Simulation summary

Task: estimate the r2SCAN result for CrMgRbCl₆ (No. 149) (ferromagnetic (101̄1) planes stacked antiferromagnetically).
Answer: density 2.454 g/cm³ and mean distance to the nearest neighbour 2.476 Å

Q: What does PBEsol give for Co₂MnMg (No. 166) (remark: doubtful)?
A: The density is 6.915 g/cm³, the mean distance to the nearest neighbour is 2.470 Å, the lattice constant a is 4.059 Å, the lattice constant c is 9.952 Å and the mean distance from the Co site to its 8 nearest neighbours is 2.486 Å.

Task: estimate the r2SCAN result for CoV₃TiZr (No. 160).
Answer: density 6.509 g/cm³, mean distance to the nearest neighbour 2.635 Å, lattice constant a 5.049 Å, lattice constant c 12.16 Å and mean distance from the Co site to its 6 nearest neighbours 2.497 Å

Task: estimate the r2SCAN result for CaBi2GeO6 (R3).
Answer: density 7.656 g/cm³, mean distance to the nearest neighbour 2.033 Å, lattice constant a 5.734 Å, lattice constant c 14.32 Å and mean distance from the Ge site to its 3 nearest neighbours 1.892 Å

Task: estimate the r2SCAN result for Sc4GeTe3 (Cmmm) (Immm order with 42% unlike pairs).
Answer: density 5.365 g/cm³, mean distance to the nearest neighbour 2.806 Å, lattice constant a 8.280 Å, lattice constant b 11.64 Å and lattice constant c 4.080 Å

Task: estimate the PBEsol result for Ni₃PtFe₂Re₄ (No. 99).
Answer: density 16.15 g/cm³, mean distance to the nearest neighbour 2.536 Å, lattice constant a 3.067 Å, lattice constant c 13.41 Å and mean distance from the Re site to its first shell of neighbours 2.686 Å

Q: What does HSE06 give for Au₂BaGeS₂Se₂ (No. 18)?
A: The density is 6.297 g/cm³, the mean distance to the nearest neighbour is 2.424 Å, the lattice constant a is 8.105 Å, the lattice constant b is 8.238 Å, the lattice constant c is 6.524 Å and the mean distance from the Ba site to its 6 nearest neighbours is 3.410 Å.

Q: What does HSE06 give for Zn₂Cd₃MgO₆ (No. 8)?
A: The density is 5.798 g/cm³, the mean distance to the nearest neighbour is 2.029 Å, the lattice constant a is 18.18 Å, the lattice constant b is 3.411 Å, the lattice constant c is 5.435 Å and the β of the conventional cell is 90.16 °.

Task: estimate the r2SCAN result for Ga₃W₂ (No. 2).
Answer: density 12.65 g/cm³, mean distance to the nearest neighbour 2.627 Å, lattice constant a 3.561 Å, lattice constant b 4.914 Å, lattice constant c 4.990 Å and mean distance from the W site to its 9 nearest neighbours 2.724 Å

Q: What does r2SCAN give for Rh₃Zr₂Y₂ (No. 166)?
A: The density is 7.438 g/cm³, the mean distance to the nearest neighbour is 2.823 Å, the lattice constant a is 4.597 Å, the lattice constant c is 24.49 Å and the mean distance from the Zr site to its 7 nearest neighbours is 2.799 Å.

Task: estimate the r2SCAN result for In₂Rh₄HfSi (No. 123).
Answer: density 11.25 g/cm³, mean distance to the nearest neighbour 2.697 Å, lattice constant a 4.268 Å, lattice constant c 6.867 Å and mean distance from the In site to its first shell of neighbours 2.854 Å

Task: estimate the HSE06 result for CaNaSb (No. 216).
Answer: density 3.061 g/cm³, mean distance to the nearest neighbour 3.193 Å, lattice constant a 7.375 Å and mean distance from the Sb site to its 8 nearest neighbours 3.193 Å